Calculated properties

gaseous RhCp(CO)(PF3) (name: carbonyl(cyclopentadienyl)(trifluorophosphine)rhodium) was studied in binary-encounter-Bethe (BEB) theory on Hartree-Fock orbitals with an ωB97M-V threshold (remark: not checked against measurements; Hartree-Fock's electronic state may differ from DFT's), where its electron-impact TICS at 50 eV equals 19.8 Å², its electron-impact TICS at 70 eV equals 21.9 Å², its electron-impact TICS at 100 eV equals 22.2 Å², its electron-impact TICS at 200 eV equals 18.8 Å², its electron-impact TICS at 500 eV equals 11.7 Å² and its electron-impact TICS at 1000 eV equals 7.25 Å². Within binary-encounter-Bethe (BEB) theory on Hartree-Fock orbitals with an ωB97M-V threshold, gaseous SiMe2(OtBu) (name: (tert-butoxo)dimethylsilicon) (remark: not checked against measurements) is found to have an electron-impact TICS at 50 eV of 19.5 Å², an electron-impact TICS at 70 eV of 20.8 Å², an electron-impact TICS at 100 eV of 20.2 Å², an electron-impact TICS at 200 eV of 16.1 Å², an electron-impact TICS at 500 eV of 9.40 Å² and an electron-impact TICS at 1000 eV of 5.69 Å².